Calculated properties

- TlLaO3 [Pnma, No. 62]: HSE06 ΔHf -2.04 eV atom⁻¹
- Pb2ScOsO6 [C2/m, No. 12]: HSE06 atomic volume 12.9 Å³/atom
- AlGeSe [P6_3mc, No. 186]: r2SCAN+rVV10 net magnetic moment μ 0.00 Bohr magnetons per atom
- Ca2In5Bi [Pbam]: r2SCAN mass per unit volume 6.69 g cm⁻³, E_hull (compound itself excluded from the hull) 50 meV per atom, cohesive energy 2.73 eV atom⁻¹, N(EF) 0.43 per eV per atom